Crystal	System	Theory	Remark	Result
substitutional As at the Ti site 4.6 Å below the Si/Ti-terminated C54-TiSi₂(131) surface	lattice parameters a < b < c	r2SCAN+rVV10 on rescaled rev-vdW-DF2 geometries	the same calculation in rev-vdW-DF2 missed its lab check on pure metals	ΔE for host + AsH₃(g) → host with As in place of one Ti + 3/2 H₂(g) + Ti(s) 3.72 eV
substitutional Zn at the Ru site 1.3 Å below the Al-terminated RuAl(100) surface	-	RPBE on rescaled rev-vdW-DF2 geometries	the same calculation in rev-vdW-DF2 missed its lab check on pure metals	Zn_Ru defect formation energy with chemical potentials from solid Zn and solid Ru 1.26 eV; segregation energy ΔE_seg referenced to a like site 4.3 Å beneath the surface (negative values favour this site) 0.83 eV
Ta substituting for one Si atom at a depth of 4.1 Å in Si-terminated NbSi₂(101̄2)	-	BEEF-vdW on rescaled rev-vdW-DF2 geometries	the same calculation in rev-vdW-DF2 missed its lab check on pure metals	Ta_Si defect formation energy with chemical potentials from solid Ta and solid Si 1.81 eV
substitutional S at the Ir site 0.8 Å below the Si-terminated IrSi(011) surface	axis convention b < a < c, S relaxes away from the substitutional site	rev-vdW-DF2	this method missed its lab check on pure metals	energy to replace one iridium atom with sulfur, using gaseous H₂S minus H₂ as the source and solid iridium as the sink 0.20 eV
B_Ta in ε-TaN(101̄1) (N termination, site depth 3.3 Å)	boron relaxes away from the ideal site	rev-vdW-DF2	this method missed its lab check on pure metals	ΔE for host + BH₃(g) → host with B in place of one Ta + 3/2 H₂(g) + Ta(s) 2.63 eV
Ir at an Ti site in a-TiB₂	avg. over sites	RPBE on r2SCAN geometries	not checked against measurements; a learned potential made the glass	E_sub with μ_Ir and μ_Ti set to the bulk elements 1.25 eV
Ge in place of one Rh atom 3.3 Å below the Si-terminated MnP-type RhSi(011) surface	axes b < a < c	RPBE on rescaled rev-vdW-DF2 geometries	the same calculation in rev-vdW-DF2 missed its lab check on pure metals; a whole plane shifted sideways, so it may depend on the slab's size; metastable, as a structure with a displaced host atom lies lower	Ge_Rh defect formation energy with chemical potentials from solid Ge and solid Rh 2.75 eV
Al/Sc-terminated Al₃Sc(111) with one Sc atom 4.9 Å below the surface replaced by Zr	-	rev-vdW-DF2	this method missed its lab check on pure metals	Zr_Sc defect formation energy with chemical potentials from solid Zr and solid Sc -0.17 eV